DFT results

monoclinic hafnium(IV) oxide, yttrium-zirconium pair (Y_Hf–Zr_Hf), charge 0, spin 1/2, about C1 symmetry | r2SCAN on HSE06 geometries | total hafnium spin population: -0.04 electrons | total oxygen spin population: 1.05 electrons | total yttrium spin population: -0.01 electrons | total zirconium spin population: 0.00 electrons